Relaxed structures from a DFT study of the In vacancy at the P core of the perfect 60° dislocation in InP (F-43m)

They can include metastable forms and reference structures, such as a clean host or a free molecule. Learned potentials proposed many of the starting structures, and made any amorphous part.

The defect in the dipole's cell (In287P288, charge +2, net moment 1 μB), relaxed in r2SCAN:
575
Lattice="19.6787 -20.5315 -0.9592 23.5939 20.5315 0.4259 0 0 16.707" pbc="T T T"
P 16.421 -3.921 -0.334
In 18.793 -3.069 -0.174
P 23.907 -3.851 -0.086
In 26.322 -2.995 -0.065
P 21.702 -7.257 0.097
P 29.096 -7.178 0.134
In 24.106 -6.409 0.074
P 31.584 -3.564 0.092
P 21.53 -17.542 0.201
In 23.978 -16.662 0.191
P 24.144 -14.096 0.214
In 19.348 -13.248 0.249
In 26.582 -13.247 0.233
P 19.384 -10.694 0.238
P 26.648 -10.664 0.187
In 21.777 -9.814 0.183
In 29.079 -9.785 0.221
In 16.888 -6.349 0.174
In 31.527 -6.216 0.192
In 16.814 -16.698 0.265
P 16.96 -14.147 0.328
In 14.625 -9.894 0.349
P 14.558 -7.365 0.317
P 11.482 -0.868 0.317
In 12.035 -3.359 0.379
In 34.222 -2.895 0.41
P 12.252 -10.757 0.554
P 42.189 -0.472 0.576
In 37.48 0.424 0.614
In 9.798 -6.678 0.696
P 35.007 -0.418 0.693
P 7.389 -7.374 0.786
P 38.009 2.942 0.769
P 9.741 -4.182 0.932
In 5.387 -2.951 0.906
In 33.449 4.044 0.943
In 35.864 7.261 0.898
P 33.443 6.548 1.005
P 6.002 -0.442 1.087
In 8.45 0.415 1.127
In 1.373 0.454 1.09
P 31.091 3.165 1.071
In 31.009 10.639 1.116
P 9.199 2.895 1.197
In 28.653 7.323 1.179
P 28.612 9.849 1.214
In 11.776 3.638 1.323
P 11.775 6.27 1.276
P 26.302 6.403 1.308
In 14.199 7.223 1.329
P 14.221 9.834 1.261
P 21.5 9.807 1.345
In 16.663 10.677 1.328
In 23.899 10.683 1.309
P 23.972 13.242 1.345
P 16.75 13.259 1.328
In 26.363 14.14 1.297
In 26.434 3.858 1.361
P 19.12 6.388 1.389
In 21.528 7.246 1.374
In 19.202 14.09 1.368
P 19.447 16.652 1.434
P 26.579 16.693 1.379
In 21.913 17.538 1.434
P 24.089 2.944 1.473
P 16.853 2.956 1.466
In 19.266 3.825 1.483
P 14.94 -0.557 1.592
In 17.284 0.406 1.633
P 22.108 -0.472 1.707
P 29.313 -0.426 1.719
In 24.485 0.408 1.705
P 20.186 -3.857 1.931
In 15.583 -3.1 1.888
In 22.583 -3.005 1.947
In 31.421 0.842 2.031
P 27.672 -3.8 2.057
In 30.119 -2.897 2.115
P 18.089 -7.29 2.239
P 25.372 -7.24 2.174
In 20.461 -6.398 2.168
In 27.794 -6.373 2.201
P 17.946 -17.583 2.344
In 20.36 -16.667 2.293
P 20.529 -14.111 2.33
In 22.939 -13.231 2.298
P 22.994 -10.668 2.271
P 30.285 -10.707 2.321
In 18.187 -9.833 2.323
In 25.411 -9.81 2.263
P 32.746 -7.152 2.304
In 15.811 -13.255 2.422
P 15.809 -10.717 2.44
P 13.344 -4.146 2.359
In 13.401 -6.652 2.45
In 35.225 -6.385 2.454
P 35.422 -3.809 2.506
In 37.95 -3.001 2.57
In 11.048 -9.952 2.653
P 11.021 -7.44 2.745
P 38.586 -0.492 2.692
In 41.037 0.419 2.663
In 34.052 0.669 2.826
In 6.272 -6.477 2.886
In 36.955 3.896 2.873
P 6.309 -3.935 3.019
In 8.673 -3.18 2.999
P 11.545 -1.006 2.991
P 34.56 3.149 3.01
P 37.022 6.42 2.97
In 32.258 7.344 3.109
P 9.415 -0.711 3.235
P 2.497 -0.434 3.191
In 4.958 0.467 3.223
P 5.487 2.995 3.247
In 29.913 4.028 3.171
P 32.219 9.858 3.185
In 7.985 3.807 3.282
P 8.11 6.387 3.288
P 29.867 6.537 3.253
In 10.566 7.213 3.344
In 27.447 10.703 3.315
In 13.016 10.76 3.333
P 15.462 6.391 3.436
In 25.116 7.267 3.402
P 17.879 9.818 3.423
P 25.071 9.817 3.395
In 20.304 10.668 3.435
P 27.476 13.243 3.381
In 22.812 14.108 3.446
P 13.133 2.905 3.459
P 27.639 3 3.454
In 15.585 3.816 3.529
P 22.736 6.388 3.467
In 17.893 7.247 3.468
P 20.393 13.232 3.456
P 23.064 16.664 3.521
In 25.488 17.58 3.501
In 13.636 0.39 3.593
P 20.51 2.965 3.59
In 22.894 3.835 3.552
P 18.529 -0.462 3.766
P 25.738 -0.474 3.826
In 20.907 0.423 3.784
In 28.061 0.488 3.765
P 16.714 -3.892 4.076
P 23.901 -3.847 4.062
In 19.059 -2.991 4.05
In 26.318 -2.993 4.098
In 24.106 -6.404 4.244
P 21.702 -7.256 4.26
P 29.094 -7.174 4.309
In 16.926 -6.432 4.335
P 31.582 -3.563 4.269
P 21.521 -17.54 4.378
In 16.814 -16.691 4.44
In 23.965 -16.643 4.369
P 24.138 -14.083 4.39
In 19.349 -13.251 4.423
In 26.577 -13.238 4.402
P 19.382 -10.697 4.406
P 26.646 -10.657 4.361
In 21.776 -9.816 4.354
In 29.078 -9.781 4.391
In 31.527 -6.215 4.368
In 12.075 -3.195 4.352
P 16.956 -14.136 4.505
In 14.648 -9.905 4.561
P 14.589 -7.378 4.553
In 34.223 -2.895 4.585
P 12.259 -10.738 4.717
In 9.845 -6.603 4.839
P 42.154 -0.471 4.752
In 37.491 0.424 4.792
P 7.437 -7.333 4.945
P 35.016 -0.419 4.872
P 9.823 -4.086 5.013
P 38.011 2.944 4.95
In 33.45 4.051 5.12
In 35.864 7.277 5.07
In 5.395 -2.937 5.161
P 31.091 3.173 5.249
P 33.446 6.556 5.182
P 6.157 -0.448 5.302
In 1.316 0.461 5.26
In 31.033 10.674 5.288
In 8.684 0.435 5.41
P 9.244 2.94 5.394
In 28.67 7.344 5.357
P 14.225 9.851 5.439
P 28.635 9.871 5.389
In 11.809 3.695 5.518
In 26.451 3.874 5.54
P 11.783 6.308 5.457
P 26.32 6.419 5.486
In 14.21 7.246 5.507
P 21.502 9.813 5.525
In 16.668 10.687 5.506
In 23.901 10.688 5.492
P 23.977 13.247 5.532
P 16.753 13.267 5.507
In 19.205 14.094 5.549
In 26.37 14.142 5.491
P 16.858 2.968 5.647
P 19.123 6.396 5.568
In 21.532 7.252 5.553
P 19.452 16.654 5.617
P 26.589 16.697 5.596
In 21.92 17.534 5.627
P 14.86 -0.513 5.74
P 24.108 2.961 5.652
In 19.276 3.834 5.661
In 17.259 0.417 5.805
P 22.162 -0.462 5.896
P 29.309 -0.421 5.895
In 24.526 0.429 5.889
In 15.518 -3.018 6.12
In 22.675 -2.991 6.145
P 20.298 -3.852 6.161
P 27.66 -3.796 6.233
In 31.422 0.845 6.195
In 30.111 -2.894 6.289
P 22.991 -10.659 6.449
In 25.41 -9.805 6.44
P 18.126 -7.296 6.422
P 25.367 -7.233 6.35
In 20.499 -6.404 6.351
In 27.791 -6.37 6.377
P 17.946 -17.576 6.52
In 20.359 -16.661 6.471
P 20.529 -14.104 6.51
In 22.939 -13.223 6.479
P 30.283 -10.689 6.497
In 18.204 -9.842 6.502
P 32.745 -7.146 6.482
P 13.245 -3.978 6.503
In 15.814 -13.253 6.61
P 15.823 -10.715 6.649
In 13.391 -6.515 6.623
In 35.224 -6.383 6.632
P 35.417 -3.808 6.682
In 37.942 -2.999 6.746
In 11.065 -9.924 6.813
P 11.04 -7.408 6.894
P 38.588 -0.492 6.875
In 41.038 0.426 6.854
In 34.051 0.675 6.998
In 36.953 3.91 7.05
In 6.328 -6.459 7.06
P 37.02 6.437 7.146
P 6.461 -3.917 7.214
In 8.86 -3.193 7.194
P 34.559 3.156 7.188
P 2.456 -0.427 7.34
In 4.893 0.476 7.319
In 32.267 7.362 7.285
P 5.478 2.998 7.411
In 29.919 4.038 7.352
P 29.876 6.548 7.431
P 32.235 9.878 7.357
In 7.97 3.836 7.461
P 8.104 6.409 7.458
In 10.559 7.239 7.521
In 27.468 10.72 7.491
In 13.017 10.768 7.512
P 9.588 -0.73 7.603
P 13.141 2.903 7.636
P 27.645 3.008 7.635
P 15.465 6.405 7.614
P 22.747 6.399 7.644
In 17.898 7.256 7.648
In 25.128 7.279 7.579
P 17.883 9.826 7.602
P 25.09 9.83 7.571
In 20.308 10.673 7.616
P 20.397 13.237 7.637
P 27.522 13.262 7.56
In 22.817 14.112 7.632
In 15.586 3.834 7.709
In 22.904 3.846 7.729
P 23.082 16.668 7.716
In 25.514 17.575 7.718
In 13.745 0.401 7.833
P 20.52 2.976 7.767
P 18.546 -0.449 7.923
In 20.924 0.435 7.947
P 25.749 -0.468 8.017
In 28.071 0.496 7.95
P 16.782 -3.919 8.162
In 19.1 -2.965 8.233
P 23.912 -3.84 8.283
In 26.33 -2.987 8.294
In 24.114 -6.4 8.431
P 31.578 -3.559 8.443
In 23.971 -16.65 8.545
P 26.646 -10.654 8.538
In 21.78 -9.81 8.538
P 21.709 -7.249 8.458
P 29.093 -7.171 8.486
In 16.928 -6.457 8.505
In 31.525 -6.212 8.545
P 21.525 -17.531 8.556
In 16.815 -16.691 8.618
P 24.143 -14.086 8.566
In 19.351 -13.242 8.605
In 26.58 -13.236 8.584
P 19.385 -10.685 8.598
In 29.078 -9.778 8.573
P 11.57 -0.822 8.578
P 16.962 -14.139 8.685
In 14.63 -9.839 8.736
P 14.555 -7.299 8.734
In 12.248 -3.317 8.748
In 34.217 -2.892 8.76
P 12.255 -10.704 8.896
P 42.175 -0.469 8.933
In 9.878 -6.685 9.035
P 35.009 -0.416 9.045
In 37.482 0.428 8.966
P 7.454 -7.348 9.128
P 38.012 2.947 9.121
P 9.949 -4.185 9.212
In 35.867 7.306 9.247
In 33.455 4.064 9.298
In 5.541 -2.989 9.388
P 5.936 -0.435 9.442
P 31.097 3.184 9.43
P 33.451 6.572 9.36
In 1.352 0.469 9.453
In 8.328 0.455 9.5
In 28.669 7.342 9.534
In 31.038 10.663 9.466
P 9.178 2.906 9.552
P 11.764 6.309 9.62
P 14.22 9.846 9.617
P 28.639 9.869 9.567
In 11.752 3.691 9.663
In 26.445 3.872 9.719
P 19.132 6.407 9.745
P 26.318 6.418 9.665
In 14.198 7.239 9.685
In 21.54 7.26 9.73
P 21.514 9.821 9.702
In 16.664 10.683 9.685
In 23.915 10.695 9.668
P 16.749 13.264 9.685
P 24 13.254 9.709
In 19.2 14.093 9.726
In 26.396 14.151 9.666
P 16.868 2.984 9.82
P 24.101 2.956 9.832
In 19.282 3.847 9.837
P 19.439 16.654 9.792
P 26.688 16.698 9.792
In 21.9 17.542 9.797
P 14.991 -0.531 9.913
In 17.319 0.439 9.98
P 22.132 -0.462 10.084
P 29.319 -0.415 10.077
In 24.506 0.421 10.071
In 15.591 -3.118 10.195
In 22.626 -2.993 10.349
P 20.227 -3.843 10.393
P 27.672 -3.794 10.419
In 31.425 0.858 10.385
P 25.375 -7.233 10.532
In 20.479 -6.397 10.538
In 30.12 -2.889 10.472
In 20.359 -16.657 10.65
P 22.997 -10.662 10.627
In 25.414 -9.805 10.619
P 18.099 -7.27 10.628
In 27.797 -6.369 10.558
P 17.948 -17.58 10.695
P 20.531 -14.102 10.687
In 22.942 -13.224 10.654
P 30.283 -10.698 10.677
In 18.196 -9.821 10.69
P 32.743 -7.148 10.658
In 15.814 -13.243 10.778
P 15.815 -10.702 10.806
In 35.22 -6.383 10.808
In 13.442 -6.408 10.868
P 35.411 -3.807 10.857
In 37.934 -2.997 10.921
P 11.508 -0.878 10.851
In 11.082 -9.894 11.013
P 13.334 -3.881 10.967
P 38.584 -0.491 11.046
In 41.034 0.424 11.022
P 11.094 -7.376 11.115
In 6.35 -6.449 11.238
In 34.056 0.675 11.176
In 36.958 3.91 11.221
P 37.023 6.437 11.313
P 6.714 -3.933 11.444
In 9.213 -3.218 11.435
P 34.565 3.156 11.36
P 9.452 -0.68 11.485
P 2.477 -0.425 11.547
In 29.919 4.048 11.529
In 32.274 7.376 11.467
P 32.252 9.894 11.54
In 4.928 0.487 11.589
P 5.48 3.009 11.6
In 7.977 3.827 11.637
P 8.106 6.403 11.641
P 29.882 6.559 11.61
In 10.563 7.224 11.703
P 25.096 9.831 11.75
In 27.477 10.722 11.67
In 13.015 10.765 11.689
P 27.544 13.267 11.736
In 13.523 0.487 11.764
P 13.108 2.995 11.779
P 27.646 3.012 11.812
P 15.464 6.4 11.79
P 22.741 6.392 11.822
In 17.895 7.249 11.826
In 25.123 7.278 11.757
P 17.882 9.821 11.779
In 20.307 10.67 11.791
P 20.397 13.234 11.81
In 22.815 14.111 11.799
P 20.503 2.962 11.947
In 15.581 3.826 11.883
In 22.889 3.836 11.909
P 23.066 16.669 11.873
In 25.49 17.583 11.851
P 18.503 -0.458 12.125
In 20.892 0.421 12.148
In 28.067 0.498 12.125
P 25.745 -0.469 12.192
P 16.618 -3.883 12.444
P 23.908 -3.845 12.457
In 18.981 -2.972 12.479
In 26.325 -2.988 12.47
P 21.709 -7.257 12.628
In 24.112 -6.405 12.608
P 31.583 -3.561 12.624
P 21.521 -17.532 12.733
In 23.966 -16.637 12.727
P 24.14 -14.078 12.745
P 26.648 -10.655 12.717
In 21.78 -9.816 12.713
P 29.096 -7.175 12.665
In 16.901 -6.415 12.73
In 31.527 -6.213 12.723
In 16.816 -16.695 12.792
In 19.35 -13.244 12.781
In 26.58 -13.235 12.762
P 19.384 -10.689 12.772
In 29.081 -9.782 12.751
P 16.961 -14.142 12.851
In 14.638 -9.884 12.917
P 14.561 -7.353 12.928
In 34.221 -2.893 12.94
P 12.258 -10.74 13.074
P 42.154 -0.469 13.108
In 37.49 0.427 13.144
In 9.907 -6.599 13.238
P 35.016 -0.417 13.222
P 7.488 -7.299 13.314
P 38.011 2.947 13.297
In 14.396 -2.996 13.399
In 5.469 -2.95 13.427
In 35.867 7.275 13.419
In 33.452 4.05 13.47
P 33.447 6.555 13.535
P 6.177 -0.449 13.617
In 1.319 0.47 13.624
P 31.093 3.168 13.599
In 31.063 10.698 13.646
P 10.403 -4.097 13.657
In 8.708 0.432 13.702
P 9.243 2.945 13.734
In 28.674 7.357 13.71
P 28.66 9.889 13.745
P 11.782 6.308 13.814
P 26.323 6.424 13.839
P 14.223 9.847 13.793
In 23.899 10.681 13.841
In 26.385 14.146 13.826
P 14.597 -0.487 13.928
In 11.8 3.695 13.882
In 26.444 3.876 13.893
P 19.102 6.352 13.92
In 14.208 7.241 13.865
In 21.512 7.228 13.907
P 21.498 9.795 13.876
In 16.665 10.684 13.861
P 23.989 13.243 13.876
P 16.748 13.264 13.859
In 19.199 14.093 13.899
P 26.645 16.7 13.91
P 16.799 2.885 13.994
P 24.1 2.955 14.006
In 19.224 3.775 14.018
P 19.435 16.654 13.964
In 21.895 17.54 13.964
In 17.104 0.293 14.129
In 24.508 0.421 14.247
P 22.139 -0.47 14.255
P 29.311 -0.424 14.251
In 22.618 -3 14.517
P 12.441 -4.117 14.639
P 20.231 -3.86 14.553
P 27.669 -3.8 14.593
In 30.117 -2.896 14.647
In 31.423 0.841 14.551
P 25.373 -7.24 14.709
In 20.473 -6.411 14.704
In 27.794 -6.374 14.735
In 20.359 -16.663 14.829
In 22.94 -13.227 14.837
P 22.994 -10.665 14.806
In 25.413 -9.811 14.798
P 18.101 -7.281 14.811
P 32.745 -7.15 14.836
P 17.946 -17.579 14.874
P 20.53 -14.107 14.864
P 30.285 -10.7 14.855
In 18.196 -9.823 14.863
In 15.816 -13.271 14.953
P 15.829 -10.738 14.978
In 13.277 -6.582 14.986
In 35.223 -6.384 14.986
P 35.417 -3.808 15.036
In 37.942 -2.998 15.1
In 11.039 -10.017 15.187
P 38.587 -0.491 15.228
In 41.039 0.423 15.21
P 10.967 -7.52 15.308
In 34.052 0.67 15.349
In 6.309 -6.467 15.413
In 36.954 3.901 15.4
P 6.449 -3.925 15.514
In 8.845 -3.213 15.535
P 34.56 3.15 15.537
P 37.02 6.426 15.494
In 32.248 7.327 15.639
P 2.491 -0.431 15.684
In 4.949 0.47 15.669
In 29.91 4.019 15.701
P 32.203 9.837 15.72
P 5.489 2.999 15.76
In 7.983 3.826 15.815
P 8.108 6.401 15.814
P 29.858 6.527 15.784
In 27.458 10.711 15.841
P 9.595 -0.757 15.86
In 10.565 7.223 15.886
In 25.111 7.264 15.929
P 25.079 9.817 15.922
In 13.017 10.763 15.867
P 27.506 13.253 15.906
P 13.123 2.832 15.984
P 27.634 2.996 15.986
P 15.453 6.366 15.965
P 22.73 6.375 15.996
In 17.883 7.23 15.997
P 17.875 9.806 15.952
In 20.299 10.661 15.963
P 20.39 13.227 15.982
In 22.809 14.107 15.968
P 23.061 16.664 16.037
In 25.485 17.583 15.997
P 20.487 2.934 16.118
In 15.555 3.784 16.06
In 22.873 3.816 16.08
In 13.608 0.279 16.188
P 18.441 -0.501 16.25
In 20.835 0.378 16.287
In 28.063 0.486 16.302
P 25.74 -0.478 16.367
